Relaxed structures from a DFT study of these cases:
- a Ga vacancy with added 2 H near the interface of Al2O3 on GaN(0001)
- a Ga vacancy near the interface of Al2O3 on GaN(0001)

They can include metastable forms and reference structures, such as a clean host or a free molecule. Learned potentials proposed many of the starting structures, and made any amorphous part.

A periodic cell (Al52Ga74H6N75O79, charge +2, net moment 1 μB), relaxed in r2SCAN:
286
Lattice="11.4785 0 0 -0.4415 11.47 0 -0.3313 -0.3754 23.6772" pbc="T T T"
N 7.858 5.499 0.042
N 0.792 10.089 0.037
N 8.734 2.464 0.107
N 2.524 4.008 0.063
N 10.947 4.79 0.11
N 6.961 8.554 0.15
N 6.536 0.175 0.222
N 0.331 1.691 0.181
N 4.749 6.264 0.166
N 1.682 7.064 0.245
N 3.904 9.366 0.182
N 10.041 7.835 0.294
N 9.15 10.895 0.281
Ga 5.155 1.487 0.657
Ga 2.155 2.2 0.677
Ga 7.347 3.743 0.664
Ga 4.304 4.471 0.737
Ga 2.542 10.628 0.728
Ga 8.294 0.739 0.836
Ga 10.47 3.016 0.75
Ga 1.219 5.243 0.779
Ga 9.573 6.007 0.79
Ga 6.552 6.753 0.765
Ga 3.48 7.574 0.801
Ga 0.339 8.359 0.819
Ga 5.667 9.831 0.81
Ga 10.963 11.341 0.781
Ga 8.679 9.089 0.871
N 5.188 1.444 2.654
N 2.113 2.207 2.655
N 10.501 2.978 2.709
N 7.396 3.732 2.672
N 4.306 4.491 2.706
N 1.228 5.263 2.729
N 9.613 6.016 2.746
N 6.531 6.788 2.729
N 3.44 7.561 2.743
N 2.543 10.623 2.704
N 10.954 11.378 2.733
N 8.285 0.698 2.768
N 0.356 8.33 2.763
N 8.722 9.092 2.798
N 5.653 9.857 2.752
Ga 3.436 0.944 3.318
Ga 0.357 1.706 3.334
Ga 5.644 3.215 3.324
Ga 2.55 3.975 3.349
Ga 4.767 6.27 3.349
Ga 6.51 0.186 3.358
Ga 8.731 2.486 3.362
Ga 10.945 4.75 3.378
Ga 7.845 5.498 3.354
Ga 1.679 7.038 3.373
Ga 10.056 7.802 3.371
Ga 6.96 8.568 3.398
Ga 3.878 9.351 3.35
Ga 0.797 10.112 3.376
Ga 9.174 10.885 3.375
N 6.519 0.182 5.31
N 3.428 0.949 5.279
N 0.352 1.705 5.293
N 8.745 2.469 5.321
N 5.647 3.226 5.286
N 2.541 3.985 5.312
N 10.945 4.752 5.335
N 7.852 5.517 5.308
N 4.761 6.289 5.305
N 1.671 7.039 5.324
N 10.059 7.809 5.325
N 6.97 8.586 5.342
N 3.876 9.349 5.303
N 0.79 10.11 5.344
N 9.177 10.877 5.324
Ga 11.385 -0.074 5.924
Ga 5.189 1.453 5.939
Ga 7.409 3.739 5.949
Ga 4.316 4.501 5.921
Ga 6.531 6.795 5.948
Ga 3.433 7.565 5.943
Ga 0.346 8.321 5.935
Ga 2.568 10.638 5.905
Ga 8.288 0.682 5.955
Ga 2.104 2.205 5.964
Ga 10.511 2.967 5.974
Ga 1.226 5.262 5.983
Ga 9.611 6.026 5.962
Ga 8.745 9.092 5.968
Ga 5.638 9.869 5.952
N 11.236 0.075 7.851
N 8.287 0.667 7.91
N 5.175 1.449 7.886
N 2.099 2.201 7.93
N 10.519 2.958 7.937
N 7.419 3.735 7.896
N 4.318 4.508 7.864
N 9.604 6.015 7.915
N 6.544 6.81 7.89
N 3.43 7.569 7.895
N 0.295 8.096 7.867
N 8.76 9.086 7.922
N 5.627 9.879 7.899
N 2.614 10.659 7.856
N 1.22 5.253 7.957
H 1.668 10.393 8.127
Ga 8.739 2.448 8.548
Ga 5.641 3.231 8.505
Ga 4.778 6.292 8.494
Ga 6.97 8.61 8.523
Ga 3.88 9.34 8.549
Ga 6.505 0.199 8.559
Ga 3.434 0.96 8.596
Ga 2.584 3.977 8.551
Ga 10.906 4.753 8.594
Ga 7.836 5.519 8.568
Ga 1.718 7.028 8.614
Ga 10.018 7.779 8.625
Ga 9.158 10.858 8.607
Ga 0.368 1.71 8.665
H 0.766 9.895 9.719
N 5.63 3.246 10.424
N 4.781 6.317 10.412
N 6.986 8.663 10.449
N 6.484 0.244 10.498
N 3.395 0.913 10.536
N 8.742 2.443 10.479
N 2.604 3.964 10.506
N 7.81 5.526 10.523
N 3.847 9.369 10.475
N 9.216 10.876 10.536
N 0.347 1.627 10.637
N 10.876 4.738 10.559
N 1.698 7.018 10.575
N 10.059 7.743 10.559
N 0.788 9.98 10.735
Ga 1.226 5.198 11.025
Ga 7.39 3.71 11.057
Ga 4.381 4.551 11.079
Ga 6.509 6.864 11.089
Ga 3.494 7.582 11.105
Ga 8.763 9.104 11.125
Ga 5.632 9.92 11.073
Ga 8.271 0.668 11.19
Ga 5.149 1.517 11.174
Ga 2.129 2.205 11.225
Ga 10.47 2.926 11.163
Ga 2.565 10.608 11.241
Ga 9.524 6.003 11.3
Ga 0.318 8.17 11.327
Ga -0.54 11.284 11.351
H 8.31 0.588 12.72
O 1.101 5.026 12.847
O 6.594 7.397 12.841
O 4.783 1.934 12.938
O 7.317 3.353 12.87
O 4.789 4.779 12.91
O 3.893 7.512 12.894
O 9.083 8.963 12.94
O 5.323 10.009 12.877
O 1.832 2.446 13.047
O 10.392 3 13.086
O 9.038 6.128 13.143
O -0.257 10.724 13.126
O 2.553 10.828 13.099
O 0.225 7.833 13.195
Al 8.147 7.673 13.69
Al 5.605 3.301 13.75
Al 0.506 3.589 13.809
Al 5.302 8.398 13.822
Al 8.72 2.903 13.902
Al 4.05 6.066 13.92
Al 0.851 6.365 13.974
Al 4.16 10.915 13.957
Al 10.567 9.205 14.116
Al 1.135 11.133 14.342
Al 2.846 2.392 14.528
O 8.659 1.325 14.751
O -0.28 5.217 14.84
O 2.453 6.183 14.757
Al 9.349 5.734 14.93
O 6.966 8.633 14.861
O 5.545 0.485 15.014
O 4.125 3.591 14.986
O 4.258 9.435 14.979
O 5.09 6.865 15.068
O 9.642 7.628 15.109
O 3.062 0.728 15.205
O 0.432 0.775 15.222
O 6.663 2.981 15.22
O 8.973 4.022 15.19
O 0.705 9.601 15.237
O 9.441 10.256 15.242
Al 10.152 0.514 15.394
O 1.372 3.138 15.356
Al 7.033 1.18 15.6
O 7.538 5.956 15.658
Al 7.954 9.654 15.958
Al 6.504 7.328 16.139
Al 7.454 4.233 16.287
Al 4.51 0.851 16.505
Al 2.451 6.514 16.498
Al -0.13 5.113 16.648
O 7.251 11.107 16.574
Al 0.631 2.007 16.656
Al 4.329 3.967 16.718
Al 4.085 9.18 16.67
O 10.321 1.508 16.838
O 0.749 6.595 16.818
O 2.62 8.227 16.852
Al 0.969 9.034 16.889
O 9.746 5.835 16.971
Al 9.606 7.618 17.035
O 7.961 8.282 17.095
O 6.148 1.462 17.212
O 3.801 2.371 17.269
O 5.907 4.536 17.352
O 3.204 5.212 17.414
O 5.333 8.067 17.358
O 10.751 8.908 17.441
O 0.065 3.613 17.521
O 3.985 10.77 17.471
O 8.49 3.839 17.777
Al 9.512 2.461 18.045
Al 7.127 0.376 18.09
O 1.516 1.418 18.143
O 1.545 9.843 18.468
Al 9.053 5.371 18.706
O 8.477 1.187 18.776
Al 3.27 2.314 18.954
O 9.684 7.222 19.015
Al 5.067 7.683 19.067
Al 10.269 9.324 19.115
Al 1.532 -0.027 19.199
Al 5.879 4.641 19.178
O 5.901 10.799 19.264
O -0.633 11.039 19.3
Al 0.306 3.477 19.385
O 2.137 3.682 19.387
Al 2.915 5.33 19.372
O 4.637 6.015 19.42
O 1.649 6.647 19.438
O 3.743 8.817 19.444
O 8.682 10.132 19.379
Al 4.09 10.657 19.368
O 10.546 2.215 19.493
O 10.688 4.962 19.483
O 3.389 0.603 19.608
Al 1.935 8.45 19.649
Al 9.86 0.512 19.685
O 4.802 3.271 19.659
O 7.516 5.214 19.703
Al -0.212 6.678 19.831
O 6.495 8.096 19.943
Al 7.109 9.69 19.868
O 0.101 8.515 20.088
O 1.574 -0.284 21.138
O 0.522 3.611 21.316
O 3.028 5.157 21.305
O 3.977 10.627 21.334
O 9.325 0.64 21.42
O 6.717 2.073 21.351
Al 5.228 2.939 21.523
O 5.795 4.766 21.539
O 2.031 8.641 21.475
O 3.407 2.288 21.558
O 8.945 3.86 21.579
Al 7.589 5.133 21.63
O 10.786 6.33 21.573
O 7.231 9.761 21.643
Al 3.161 0.46 21.66
O 8.015 6.918 21.732
Al 2.229 3.646 21.833
O 4.828 7.641 21.75
O 10.021 9.267 21.756
Al 0.468 9.589 21.755
Al 8.337 2.136 21.887
Al 10.596 4.524 21.888
Al 6.626 8.069 21.878
Al 4.473 5.897 21.972
Al 3.66 9.002 21.994
Al 9.621 7.531 22.139
Al 8.757 10.483 22.132
H -0.024 1.296 22.836
H 6.238 -0.228 22.877
H 1.348 6.717 22.901
N 3.089 0.512 23.648
N 5.258 2.866 23.652

A periodic cell (Al52Ga74H6N75O79, charge +1, net moment 2 μB), relaxed in r2SCAN:
286
Lattice="11.4785 0 0 -0.4415 11.47 0 -0.3313 -0.3754 23.6772" pbc="T T T"
N 7.862 5.502 0.04
N 0.794 10.092 0.038
N 8.739 2.462 0.109
N 2.526 4.011 0.077
N 10.953 4.791 0.123
N 6.54 0.176 0.226
N 0.335 1.692 0.188
N 4.75 6.268 0.166
N 6.964 8.556 0.151
N 3.906 9.369 0.189
N 1.683 7.066 0.25
N 10.046 7.836 0.294
N 9.155 10.892 0.287
Ga 5.161 1.489 0.663
Ga 2.158 2.2 0.689
Ga 7.355 3.743 0.669
Ga 4.312 4.472 0.746
Ga 2.545 10.631 0.736
Ga 8.299 0.738 0.844
Ga 10.473 3.014 0.762
Ga 1.224 5.246 0.795
Ga 9.575 6.007 0.799
Ga 6.555 6.753 0.768
Ga 3.482 7.574 0.809
Ga 0.343 8.361 0.829
Ga 5.672 9.832 0.818
Ga 10.966 11.342 0.792
Ga 8.684 9.086 0.881
N 5.188 1.449 2.657
N 2.11 2.211 2.663
N 10.499 2.98 2.716
N 7.395 3.735 2.673
N 4.307 4.495 2.712
N 1.226 5.268 2.74
N 6.53 6.792 2.732
N 3.437 7.564 2.749
N 2.541 10.628 2.708
N 10.953 11.382 2.741
N 8.285 0.699 2.774
N 9.611 6.021 2.752
N 0.355 8.335 2.771
N 8.722 9.095 2.807
N 5.652 9.86 2.758
Ga 3.433 0.95 3.318
Ga 0.353 1.711 3.341
Ga 5.64 3.221 3.324
Ga 3.874 9.356 3.349
Ga 6.505 0.191 3.359
Ga 8.725 2.491 3.361
Ga 2.549 3.983 3.351
Ga 10.941 4.756 3.379
Ga 7.839 5.503 3.354
Ga 4.763 6.276 3.351
Ga 1.676 7.045 3.382
Ga 10.056 7.806 3.38
Ga 6.956 8.572 3.399
Ga 0.796 10.118 3.385
Ga 9.172 10.889 3.383
N 6.511 0.184 5.315
N 3.422 0.952 5.281
N 0.346 1.709 5.305
N 8.737 2.473 5.323
N 5.642 3.228 5.291
N 2.539 3.988 5.316
N 10.941 4.756 5.338
N 7.848 5.52 5.311
N 4.758 6.293 5.31
N 1.665 7.043 5.337
N 10.063 7.812 5.338
N 6.967 8.59 5.348
N 3.871 9.35 5.306
N 9.178 10.885 5.338
N 0.781 10.112 5.355
Ga 11.38 -0.064 5.937
Ga 5.182 1.454 5.938
Ga 7.404 3.741 5.944
Ga 4.314 4.502 5.919
Ga 6.53 6.796 5.944
Ga 3.432 7.566 5.943
Ga 5.633 9.87 5.95
Ga 2.554 10.637 5.902
Ga 8.28 0.687 5.951
Ga 2.103 2.208 5.961
Ga 10.502 2.974 5.968
Ga 1.223 5.26 5.98
Ga 9.607 6.027 5.96
Ga 0.346 8.318 5.951
Ga 8.745 9.095 5.964
N 2.752 10.701 7.828
N 11.333 0.002 7.902
N 8.283 0.672 7.91
N 5.171 1.457 7.892
N 2.09 2.207 7.933
N 10.504 2.97 7.935
N 7.41 3.741 7.897
N 4.31 4.513 7.867
N 9.604 6.028 7.915
N 6.542 6.813 7.893
N 3.423 7.566 7.902
N 0.338 8.223 7.921
N 8.77 9.093 7.923
N 5.633 9.878 7.905
N 1.213 5.251 7.959
H 0.608 9.133 8.29
H 0.131 10.841 8.252
Ga 8.727 2.456 8.539
Ga 5.634 3.244 8.502
Ga 2.574 3.983 8.545
Ga 4.775 6.294 8.49
Ga 6.981 8.608 8.515
Ga 6.502 0.205 8.553
Ga 3.419 0.979 8.612
Ga 0.344 1.735 8.636
Ga 10.896 4.758 8.582
Ga 7.84 5.525 8.556
Ga 1.703 7.014 8.598
Ga 10.037 7.779 8.608
Ga 3.88 9.325 8.564
Ga 9.157 10.877 8.581
N 5.627 3.253 10.426
N 4.779 6.321 10.412
N 6.994 8.662 10.446
N 6.476 0.246 10.5
N 8.732 2.449 10.477
N 2.6 3.968 10.507
N 7.811 5.528 10.518
N 3.847 9.368 10.492
N 9.204 10.885 10.52
N 3.389 0.921 10.553
N 0.34 1.65 10.623
N 10.872 4.745 10.557
N 1.696 7.018 10.573
N 10.066 7.743 10.551
N 0.793 9.991 10.916
Ga 1.222 5.199 11.02
Ga 7.385 3.717 11.053
Ga 4.377 4.556 11.075
Ga 6.512 6.863 11.074
Ga 3.489 7.577 11.108
Ga 8.775 9.105 11.107
Ga 5.642 9.916 11.062
Ga 8.262 0.674 11.179
Ga 5.147 1.526 11.176
Ga 2.122 2.215 11.227
Ga 10.458 2.938 11.151
Ga -0.118 -0.148 11.292
Ga 9.524 6.007 11.289
Ga 0.32 8.165 11.324
Ga 2.579 10.617 11.263
H 8.313 0.595 12.71
O 1.098 5.017 12.847
O 6.602 7.38 12.833
O 4.792 1.948 12.94
O 7.314 3.368 12.873
O 4.777 4.78 12.911
O 3.89 7.501 12.901
O 9.097 8.958 12.928
O 5.361 9.979 12.876
O 1.829 2.446 13.057
O 10.383 2.997 13.08
O 9.043 6.124 13.143
O -0.212 10.708 13.075
O 2.602 10.855 13.136
O 0.223 7.822 13.211
Al 5.602 3.314 13.749
Al 8.156 7.668 13.674
Al 0.492 3.582 13.806
Al 5.317 8.362 13.817
Al 8.715 2.903 13.894
Al 4.036 6.055 13.931
Al 4.214 10.868 13.949
Al 0.844 6.35 13.976
Al 10.58 9.179 14.108
Al 1.163 11.164 14.339
Al 2.834 2.417 14.548
O 8.639 1.327 14.746
O -0.292 5.208 14.838
O 2.44 6.183 14.772
Al 9.342 5.728 14.932
O 6.979 8.614 14.855
O 5.517 0.484 15.017
O 4.115 3.614 14.998
O 4.285 9.408 14.984
O 0.392 0.794 15.145
O 5.1 6.847 15.062
O 9.657 7.626 15.109
O 6.646 2.982 15.228
O 8.974 4.009 15.193
O 0.712 9.641 15.237
O 9.444 10.248 15.211
O 3.008 0.771 15.262
Al 10.126 0.507 15.377
O 1.35 3.151 15.369
Al 7.013 1.178 15.598
O 7.538 5.942 15.655
Al 7.963 9.64 15.949
Al 6.51 7.315 16.138
Al 7.459 4.221 16.298
Al 4.485 0.85 16.514
Al 2.426 6.499 16.517
Al 0.62 1.973 16.638
Al -0.154 5.064 16.645
O 7.252 11.096 16.557
Al 4.343 3.975 16.733
Al 4.079 9.16 16.675
O 10.321 1.444 16.844
O 2.59 8.225 16.84
O 0.742 6.512 16.875
Al 0.979 9.104 16.897
O 9.733 5.824 16.962
Al 9.625 7.609 17.037
O 7.973 8.271 17.087
O 6.143 1.443 17.212
O 3.814 2.383 17.29
O 5.922 4.535 17.371
O 3.226 5.221 17.423
O 5.332 8.05 17.355
O 10.768 8.911 17.436
O -0.01 3.553 17.517
O 3.975 10.758 17.463
O 8.501 3.822 17.78
Al 9.558 2.462 18.035
Al 7.144 0.371 18.083
O 1.503 1.385 18.107
O 1.556 9.858 18.477
Al 9.059 5.361 18.703
O 8.492 1.19 18.762
Al 3.31 2.331 18.983
O 9.698 7.226 19.001
Al 5.072 7.68 19.073
Al 10.269 9.312 19.12
Al 1.529 -0.017 19.206
Al 5.893 4.645 19.203
O 5.903 10.797 19.253
O -0.632 11.025 19.314
Al 0.308 3.471 19.394
O 2.133 3.678 19.356
Al 2.924 5.326 19.379
O 4.646 6.014 19.429
O 3.745 8.816 19.424
O 8.678 10.126 19.355
Al 4.089 10.658 19.365
O 10.561 2.2 19.51
O 10.707 4.965 19.453
O 1.669 6.648 19.452
O 3.393 0.61 19.601
Al 9.859 0.505 19.685
O 4.812 3.277 19.674
O 7.534 5.215 19.708
Al 1.941 8.45 19.655
Al -0.197 6.672 19.822
O 6.5 8.097 19.941
Al 7.11 9.692 19.87
O 0.111 8.508 20.083
O 1.579 -0.276 21.139
O 6.729 2.084 21.345
O 0.533 3.626 21.315
O 3.039 5.144 21.304
O 3.977 10.626 21.326
O 9.321 0.632 21.417
O 5.805 4.775 21.534
O 2.037 8.652 21.475
O 3.403 2.291 21.55
Al 5.24 2.943 21.555
O 8.96 3.861 21.581
Al 7.602 5.136 21.65
O 10.784 6.323 21.562
O 7.237 9.763 21.64
Al 3.163 0.462 21.674
O 8.022 6.924 21.73
O 4.829 7.647 21.745
O 10.024 9.267 21.744
Al 0.473 9.596 21.764
Al 8.345 2.136 21.896
Al 2.233 3.648 21.863
Al 10.605 4.523 21.916
Al 6.631 8.072 21.888
Al 4.477 5.9 21.979
Al 3.664 9.008 22.01
Al 9.629 7.53 22.144
Al 8.761 10.481 22.144
H -0.021 1.294 22.843
H 6.245 -0.229 22.882
H 1.346 6.718 22.907
N 3.092 0.516 23.65
N 5.26 2.87 23.649

A periodic cell (Al52Ga74H6N75O79, net moment 1 μB), relaxed in r2SCAN:
286
Lattice="11.4785 0 0 -0.4415 11.47 0 -0.3313 -0.3754 23.6772" pbc="T T T"
N 7.863 5.501 0.038
N 0.795 10.092 0.033
N 8.742 2.461 0.109
N 2.527 4.01 0.08
N 10.955 4.789 0.123
N 6.964 8.557 0.149
N 6.542 0.177 0.227
N 0.337 1.692 0.185
N 4.75 6.269 0.167
N 1.685 7.066 0.25
N 3.907 9.37 0.189
N 10.047 7.836 0.29
N 9.156 10.892 0.282
Ga 5.163 1.488 0.671
Ga 2.158 2.199 0.699
Ga 7.358 3.742 0.675
Ga 2.545 10.632 0.742
Ga 10.476 3.012 0.77
Ga 4.313 4.473 0.752
Ga 1.225 5.247 0.802
Ga 9.578 6.007 0.804
Ga 6.557 6.754 0.773
Ga 3.483 7.577 0.816
Ga 0.343 8.362 0.832
Ga 5.672 9.833 0.825
Ga 10.967 11.342 0.795
Ga 8.302 0.736 0.851
Ga 8.685 9.087 0.884
N 5.19 1.449 2.658
N 2.112 2.21 2.666
N 10.503 2.977 2.718
N 7.398 3.733 2.673
N 4.308 4.496 2.713
N 1.227 5.269 2.742
N 6.53 6.792 2.732
N 2.542 10.63 2.706
N 10.955 11.38 2.733
N 8.29 0.697 2.775
N 9.612 6.018 2.751
N 3.437 7.567 2.752
N 0.354 8.336 2.766
N 8.723 9.095 2.804
N 5.652 9.861 2.759
Ga 3.435 0.949 3.331
Ga 5.642 3.222 3.332
Ga 6.511 0.192 3.368
Ga 0.355 1.701 3.361
Ga 8.73 2.488 3.372
Ga 2.548 3.982 3.36
Ga 10.942 4.752 3.388
Ga 7.84 5.503 3.36
Ga 4.763 6.279 3.359
Ga 1.673 7.049 3.39
Ga 10.055 7.806 3.384
Ga 6.958 8.574 3.406
Ga 3.872 9.362 3.363
Ga 0.793 10.121 3.399
Ga 9.183 10.889 3.401
N 6.518 0.186 5.317
N 3.43 0.952 5.287
N 0.352 1.697 5.309
N 8.742 2.471 5.327
N 5.644 3.232 5.292
N 2.539 3.991 5.319
N 10.941 4.751 5.341
N 7.845 5.52 5.312
N 4.755 6.297 5.313
N 1.662 7.046 5.339
N 10.057 7.807 5.333
N 6.964 8.591 5.349
N 3.87 9.36 5.314
N 0.787 10.11 5.342
N 9.186 10.88 5.339
Ga 5.19 1.455 5.945
Ga 4.313 4.505 5.926
Ga 3.427 7.574 5.949
Ga 2.549 10.643 5.924
Ga 11.392 -0.08 6.042
Ga 8.296 0.678 5.968
Ga 2.1 2.205 5.971
Ga 10.514 2.959 5.985
Ga 7.409 3.738 5.95
Ga 1.222 5.264 5.987
Ga 9.608 6.024 5.963
Ga 6.528 6.799 5.951
Ga 0.338 8.33 5.954
Ga 8.746 9.098 5.974
Ga 5.635 9.875 5.958
N -0.082 -0.083 7.936
N 8.283 0.665 7.918
N 5.18 1.465 7.893
N 2.096 2.214 7.933
N 10.521 2.964 7.943
N 7.412 3.74 7.9
N 4.307 4.52 7.872
N 9.594 6.015 7.915
N 6.533 6.819 7.896
N 3.414 7.584 7.904
N 0.303 8.241 7.916
N 8.755 9.09 7.925
N 5.616 9.886 7.909
N 2.616 10.686 7.876
N 1.211 5.277 7.963
H 0.397 9.21 8.232
H 1.648 10.541 8.176
Ga 8.743 2.445 8.53
Ga 5.636 3.245 8.5
Ga 2.561 3.987 8.539
Ga 4.763 6.306 8.488
Ga 6.972 8.626 8.511
Ga 6.513 0.21 8.552
Ga 3.436 0.984 8.589
Ga 0.344 1.62 8.605
Ga 10.898 4.747 8.577
Ga 7.832 5.524 8.553
Ga 1.681 7.059 8.594
Ga 10.016 7.772 8.595
Ga 3.858 9.36 8.551
Ga 9.248 10.887 8.559
N 5.625 3.259 10.428
N 4.772 6.327 10.412
N 6.987 8.665 10.446
N 6.474 0.252 10.505
N 3.393 0.927 10.544
N 8.732 2.455 10.474
N 2.596 3.974 10.505
N 7.804 5.531 10.518
N 10.058 7.744 10.547
N 3.844 9.378 10.488
N 9.199 10.888 10.522
N 0.341 1.646 10.624
N 10.87 4.748 10.557
N 1.69 7.025 10.573
N 0.797 9.992 10.932
Ga 7.386 3.717 11.047
Ga 1.219 5.205 11.009
Ga 10.466 2.932 11.13
Ga 4.371 4.561 11.067
Ga 6.506 6.869 11.065
Ga 3.482 7.588 11.1
Ga 8.771 9.114 11.093
Ga 5.638 9.922 11.054
Ga 8.269 0.674 11.168
Ga 5.144 1.53 11.174
Ga 2.113 2.214 11.206
Ga -0.116 -0.152 11.271
Ga 9.52 6.008 11.277
Ga 0.312 8.17 11.312
Ga 2.579 10.629 11.255
H 8.304 0.63 12.704
O 1.1 5.021 12.843
O 6.593 7.377 12.832
O 4.792 1.952 12.946
O 7.313 3.377 12.876
O 4.769 4.783 12.911
O 3.881 7.504 12.899
O 9.089 8.961 12.924
O 5.358 9.978 12.876
O 1.834 2.45 13.05
O 10.387 3 13.075
O 9.036 6.127 13.14
O -0.222 10.71 13.084
O 2.6 10.864 13.136
O 0.215 7.827 13.209
Al 5.603 3.321 13.743
Al 8.15 7.671 13.662
Al 0.499 3.577 13.79
Al 5.311 8.361 13.809
Al 8.723 2.902 13.88
Al 4.026 6.058 13.926
Al 4.213 10.867 13.943
Al 0.837 6.353 13.964
Al 10.576 9.192 14.088
Al 1.153 11.166 14.325
Al 2.838 2.421 14.537
O 8.637 1.333 14.752
O -0.299 5.219 14.834
O 2.43 6.19 14.773
Al 9.336 5.73 14.921
O 6.974 8.612 14.853
O 5.514 0.479 15.018
O 4.111 3.621 15
O 4.278 9.407 14.981
O 0.392 0.8 15.143
O 5.091 6.846 15.062
O 9.65 7.624 15.11
O 6.635 2.983 15.232
O 8.969 4.009 15.186
O 0.716 9.65 15.24
O 9.442 10.248 15.212
O 3.006 0.782 15.267
Al 10.126 0.507 15.369
O 1.347 3.157 15.364
Al 7.009 1.181 15.594
O 7.532 5.938 15.659
Al 7.961 9.638 15.944
Al 6.505 7.314 16.131
Al 7.458 4.219 16.295
Al 4.479 0.851 16.51
Al 2.418 6.495 16.519
Al 0.621 1.969 16.629
Al -0.162 5.054 16.636
O 7.248 11.093 16.553
Al 4.345 3.975 16.731
Al 4.073 9.158 16.67
O 10.322 1.431 16.846
O 2.582 8.223 16.844
O 0.742 6.488 16.901
Al 0.979 9.12 16.896
O 9.728 5.823 16.964
Al 9.623 7.609 17.028
O 7.972 8.272 17.087
O 6.14 1.44 17.211
O 3.816 2.385 17.296
O 5.923 4.533 17.376
O 3.231 5.224 17.424
O 5.328 8.05 17.353
O 10.771 8.906 17.436
O -0.024 3.544 17.513
O 3.97 10.756 17.46
O 8.501 3.818 17.778
Al 9.564 2.46 18.029
Al 7.145 0.368 18.078
O 1.496 1.384 18.105
O 1.557 9.863 18.48
Al 9.06 5.359 18.699
O 8.491 1.19 18.758
Al 3.32 2.335 18.99
O 9.698 7.226 19.003
Al 5.071 7.679 19.069
Al 10.266 9.304 19.121
Al 1.526 -0.013 19.208
Al 5.896 4.645 19.206
O 2.134 3.679 19.349
O 8.675 10.124 19.349
O 5.902 10.796 19.25
O -0.634 11.02 19.317
Al 0.309 3.468 19.39
O 10.709 4.963 19.448
Al 2.926 5.325 19.378
O 4.647 6.014 19.429
O 3.745 8.816 19.421
Al 4.086 10.658 19.36
O 10.561 2.197 19.51
O 1.674 6.647 19.46
O 3.394 0.612 19.598
Al 9.857 0.502 19.681
O 4.816 3.278 19.68
O 7.538 5.213 19.709
Al 1.942 8.451 19.654
Al -0.195 6.669 19.817
O 6.499 8.096 19.939
Al 7.109 9.69 19.866
O 0.114 8.505 20.079
O 1.579 -0.274 21.138
O 6.732 2.088 21.345
O 0.536 3.626 21.312
O 3.043 5.14 21.304
O 3.975 10.626 21.323
O 9.318 0.63 21.413
O 3.402 2.292 21.547
O 5.807 4.778 21.534
O 2.039 8.656 21.472
Al 5.243 2.945 21.565
O 8.963 3.86 21.581
O 10.784 6.32 21.558
O 7.237 9.762 21.636
Al 3.163 0.462 21.678
Al 7.604 5.136 21.655
O 8.022 6.925 21.726
O 4.828 7.647 21.742
O 10.023 9.266 21.735
Al 0.474 9.598 21.765
Al 8.348 2.135 21.899
Al 2.233 3.647 21.871
Al 10.608 4.521 21.92
Al 6.631 8.072 21.89
Al 4.477 5.901 21.983
Al 3.664 9.009 22.014
Al 9.63 7.529 22.143
Al 8.761 10.48 22.143
H -0.016 1.297 22.841
H 6.248 -0.228 22.883
H 1.35 6.717 22.907
N 3.094 0.516 23.649
N 5.261 2.871 23.647
